According to r²SCAN, Cr3Ta on amorphous SiO2 (remark: a learned potential made the glass; the effective work function missed its lab check) has an unrelaxed W_sep of 1.898 J m-2.